rock salt-type ZnO:Mg (66.7% of cations) (zero pressure, one Mg32Zn16O48 SQS) was studied in r2SCAN+rVV10, where its effective number of nearest neighbors of Zn equals 6.0, its mean bond length at Zn sites equals 2.123 Å, its effective number of nearest neighbors of Mg equals 6.0, its mean bond length at Mg sites equals 2.100 Å, its effective number of nearest neighbors of O equals 6.0 and its mean bond length at O sites equals 2.107 Å. Within r2SCAN+rVV10, wurtzite ZnO with Na on 4.17% of the cation sites and B on 4.17% of the cation sites (stress-free, one quasi-random Zn44Na2B2O48 cell) is found to have an effective number of nearest neighbors of Zn of 3.9, a mean bond length at Zn sites of 1.964 Å, an effective number of nearest neighbors of Na of 4.0, a mean bond length at Na sites of 2.177 Å, an effective number of nearest neighbors of B of 4.0 and a mean bond length at B sites of 1.519 Å. Within r2SCAN+rVV10, zinc blende ZnO with uncompensated vacancies on 2.08% of the O sites (stress-free, Zn48O47 cell) is found to have an effective number of nearest neighbors of Zn of 3.9, a mean bond length at Zn sites of 1.966 Å, an effective number of nearest neighbors of O of 4.0 and a mean bond length at O sites of 1.966 Å. zinc-doped tetragonal Hf0.5Zr0.5O2 (space group P42/nmc) with Zn on 3.12% of its cation sites and compensating vacancies on 1.56% of its O sites (Zr16Hf15ZnO63 SQS supercell, one configuration, matched to the polar phase's (001) plane at +2% biaxial strain, own lowest-energy orientation) was studied in r2SCAN+rVV10 (remark: the tetragonal cell is distorted, and is tetragonal only on average), where its effective number of nearest neighbors of Zn equals 3.7, its mean bond length at Zn sites equals 1.963 Å, its effective number of nearest neighbors of Hf equals 6.1, its mean bond length at Hf sites equals 2.120 Å, its effective number of nearest neighbors of Zr equals 6.1 and its mean bond length at Zr sites equals 2.141 Å. layered hexagonal ZnO (constrained planar) with 50% of the cations replaced by Mg in complete columns along the c axis (no external stress, supercell composition Zn24Mg24O48) was studied in r2SCAN+rVV10, where its effective number of nearest neighbors of Zn equals 4.8, its mean bond length at Zn sites equals 2.044 Å, its effective number of nearest neighbors of Mg equals 4.8, its mean bond length at Mg sites equals 2.033 Å, its effective number of nearest neighbors of O equals 4.8 and its mean bond length at O sites equals 2.039 Å. Within r2SCAN+rVV10, zinc-doped tetragonal Hf0.5Zr0.5O2 (space group P42/nmc) with Zn on 9.38% of its cation sites and compensating vacancies on 4.69% of its O sites (zero pressure, one Zr15Hf14Zn3O61 SQS) (remark: the tetragonal cell is distorted, and is tetragonal only on average) is found to have an effective number of nearest neighbors of Zn of 4.1, a mean bond length at Zn sites of 2.014 Å, an effective number of nearest neighbors of Hf of 6.6, a mean bond length at Hf sites of 2.129 Å, an effective number of nearest neighbors of Zr of 6.6 and a mean bond length at Zr sites of 2.143 Å. layered hexagonal (held flat) ZnO with Mg on 25% of the cation sites, with the dopants filling whole columns along c (stress-free, Zn36Mg12O48 cell) was studied in r2SCAN+rVV10, where its effective number of nearest neighbors of Zn equals 4.7, its mean bond length at Zn sites equals 2.037 Å, its effective number of nearest neighbors of Mg equals 4.7, its mean bond length at Mg sites equals 2.030 Å, its effective number of nearest neighbors of O equals 4.7 and its mean bond length at O sites equals 2.035 Å. monoclinic (P21/c) ZrO2 with Zn on 3.12% of the cation sites and W on 3.12% of the cation sites (stress-free, one quasi-random Zr30ZnWO64 cell) was studied in r2SCAN+rVV10, where its effective number of nearest neighbors of Zn equals 5.6, its mean bond length at Zn sites equals 2.134 Å, its effective number of nearest neighbors of Zr equals 6.7, its mean bond length at Zr sites equals 2.139 Å, its effective number of nearest neighbors of W equals 6.3 and its mean bond length at W sites equals 1.971 Å. anatase TiO2 with 1 Zn_Ti + 1 Zn_i per 8 f.u. (energetically preferred among sampled configurations, mechanically free, P1 structure) was studied in r2SCAN+rVV10 (remark: not checked against measurements), where its effective number of neighbours coordinating zinc equals 5.3 and its maximum O displacement from the ideal position equals 0.18 Å. Within r2SCAN+rVV10, layered hexagonal (held flat) ZnO with Mg on 33.3% of the cation sites (clamped to the wurtzite phase's (0001) plane at +1% biaxial strain, one quasi-random Zn32Mg16O48 cell) is found to have an effective number of nearest neighbors of Zn of 3.5, a mean bond length at Zn sites of 1.913 Å, an effective number of nearest neighbors of Mg of 4.0, a mean bond length at Mg sites of 1.939 Å, an effective number of nearest neighbors of O of 3.6 and a mean bond length at O sites of 1.922 Å. Within r2SCAN+rVV10, zinc blende ZnO doped with 4.17% Mg on the cation sites (zero pressure, one Zn46Mg2O48 SQS) is found to have an effective number of nearest neighbors of Zn of 4.0, a mean bond length at Zn sites of 1.966 Å, an effective number of nearest neighbors of Mg of 4.0, a mean bond length at Mg sites of 1.955 Å, an effective number of nearest neighbors of O of 4.0 and a mean bond length at O sites of 1.966 Å. Within r2SCAN+rVV10, Mg-substituted ZnO in the layered hexagonal phase, kept flat, with Mg at 16.7% cation-site occupancy (epitaxial constraint: wurtzite-phase (0001), biaxial strain +3%, single quasirandom configuration, Zn40Mg8O48) is found to have an effective number of nearest neighbors of Zn of 3.8, a mean bond length at Zn sites of 1.961 Å, an effective number of nearest neighbors of Mg of 4.3, a mean bond length at Mg sites of 1.981 Å, an effective number of nearest neighbors of O of 3.9 and a mean bond length at O sites of 1.965 Å.